Simulation summary

Crystal, Space group, System, Functional, Static dielectric constant, expt.
SrGeO3, Pm-3m, at 10 GPa, DFT-r2SCAN, 16.4, "SrGeO3 (perovskite, Pm-3m): static permittivity = 100 (approximate, powder compact, capacitance at 100 kHz, decompressed high-pressure phase, far-IR reflectivity and capacitance)"
Y2C3N6, "C2/m, monoclinic", (001) plane strained biaxially by -1.2%, DFT-r2SCAN, 10.5, -